Q: What does HSE06, of the electrons alone, at long wavelengths give for NaAl11O17 (space group P6_3/mmc)?
A: The birefringence is 0.046 and the refractive index is 1.624.
Experimentally, it has a refractive index of 1.676 (β-alumina, at 589 nm, in the basal plane, Na2O-rich, 6.2-6.8% Na2O).

Q: What does r2SCAN, of the electrons alone, at long wavelengths give for CsAg3TiS4 (space group P-43m)?
A: The birefringence is 0.000 and the refractive index is 2.175.